First-principles data

At the RPBE ΔSCF on r2SCAN+rVV10 geometries level, a C atom (in C3H7O; bonded to 3 H and C; one of 2 alike) of reacted iPrOH (split into C3H7O (on Ta) and H (on Ta)) on bare Ta(110) (coverage 0.81 per nm²) (remark: not checked against measurements; other products may be lower) shows a core-level C 1s binding-energy shift (relative to C bonded to 3 H and C in gaseous iPrOH, a mean over 2 such atoms, after adding the adsorbate-free surface's work function) of -1.07 eV.
According to HISS, a technetium substitutional on zirconium in m-zirconium dioxide (spin state with total moment 2 μB for defect charge -1 and 1 μB for defect charge -2) (remark: the spin is unsure; the host also self-traps holes; such values missed their lab check) has an emission width at 0 K (hole capture at charge -2) of 0.57 eV.
According to GGA-PBEsol, La₃Cd₂As₆ [C2/m, No. 12] (structure optimized with r2SCAN, axes chosen so that a > c > b) has a product ρλ of resistivity and mean free path (constant mean free path, from the conductivity's mean over directions) of 34.8 ×10⁻¹⁶ Ω m².
At the HSE06 on r2SCAN+rVV10 geometries level, cubic (zinc blende) Al₀.₆₇Sc₀.₃₃N with 8.33% cation substitution by Ti and 8.33% anion substitution by C (σ = 0, single SQS configuration, Al₂₈Sc₁₆Ti₄C₄N₄₄) (remark: this method missed its lab check) shows a calculated band gap (counting any defect levels) of 2.76 eV.
According to rev-vdW-DF2 with HSE06 band edges, Na on Ti's site in rhombohedral BaTiO3 [R3m] (with the pure elements as reservoirs) (remark: not checked against measurements) has a formation energy with Fermi level in mid gap of 6.67 eV and a most stable charge with Fermi level in mid gap of -3 e.
According to r2SCAN+rVV10, an isolated (0001)-oriented La₂O₃ film with 4 cation layers, taken from the hexagonal P-3m1 structure (2×2 slab with H₂O adsorbed on both sides, 1 per 53 Å² on each, indexed to a 3.9 × 3.9 × 6.1 Å cell) (remark: not checked against measurements; it may have no barrier to the lower form; only metastable) has an effective coordination number in cation layer 1 (counted from the surface, mean of both faces) of 5.2 and an effective coordination number in cation layer 2 (counted from the surface, mean of both faces) of 5.7.
At the RPBE + harmonic transition-state theory on rescaled r2SCAN geometries and vibrations level, phosphorus diffusing interstitially in RuO₂ (ruthenium(IV) oxide) [P4₂/mnm, No. 136] ((001) in-plane, fastest direction overall, P2 gas at 1 bar, extrapolated from infinite dilution assuming no compound forms) (remark: not checked against measurements; run without spin, though r2SCAN would give the crystal moments; one saddle of the network is mostly a move of host atoms, with an assumed prefactor; a lower path may have been missed; beyond the dilute limit, so only a formal value) shows a log10 of the permeability in atoms/(m s) (100 °C) of -1.2.
At the GGA-PBEsol level, S/Pd(111) (single adatom) shows a distance to the nearest Pd atom (at the easiest hop's saddle) of 2.17 Å, a height above the clean surface's outermost atom (at the easiest hop's saddle) of 1.46 Å, a Bader charge (at the easiest hop's saddle) of -0.14 e and a magnitude of its Hirshfeld spin moment (at the easiest hop's saddle) of 0.00 μB.
According to r2SCAN with HSE06 band edges, a tungsten substitutional on aluminum in ordered Ga₀.₈₇₅Al₀.₁₂₅As [F4̄3m, No. 216] (alloy with ordered site occupancies, growth conditions best suited to forming the defect, μ_W − μ_W(elemental) = 0 eV, μ_Al − μ_Al(elemental) = -1.09 eV) (remark: not converged with the cell's size; not checked against measurements) has a formation energy with Fermi level at valence band top (charge +2) of 2.12 eV.
According to r2SCAN+rVV10, an iron substitutional on magnesium in ordered Mg₀.₅Zn₀.₅Se [P4̄m2, No. 115] (alloy with ordered site occupancies) has a distance from the Fe atom to its nearest neighbour, Se (charge +1) of 2.43 Å, a displacement of the Fe atom from the lattice site (charge +1) of 0.01 Å, a distance from the Fe atom to its nearest neighbour, Se (charge 0) of 2.47 Å, a displacement of the Fe atom from the lattice site (charge 0) of 0.00 Å, a distance from the Fe atom to its nearest neighbour, Se (charge -1) of 2.45 Å and a displacement of the Fe atom from the lattice site (charge -1) of 0.00 Å.
At the RPBE on rescaled rev-vdW-DF2 geometries level, Nb in place of one Al atom 2.1 Å below the Al/Co-terminated CoAl(110) surface (remark: the same calculation in rev-vdW-DF2 missed its lab check on pure metals) shows a substitution energy (Nb taken from solid Nb, Al returned to solid Al) of 0.44 eV and a segregation energy (from the like site 4.1 Å deep, negative if this site is favored) of -0.41 eV.
At the HSE06 ΔSCF on r2SCAN+rVV10 geometries level, a C atom (in C2H6GaO3; bonded to 3 H and Ga) of the adsorbed product of the step O-GaMe2* + O3 → O-GaMe(OOOMe)* (earlier: GaMe3 binds at O-H and loses Me as CH4) on hydroxylated β-Ga₂O₃(010) surface with 5.8 terminal and 5.8 bridging OH groups per nm² (adsorbate coverage of 0.73 per nm²) (remark: its lab check passed, but had no case like this; the product may have lower forms) shows a core-level C 1s binding energy (from the vacuum level of the adsorbate-free surface, calibrated to one measured line) of 289.55 eV.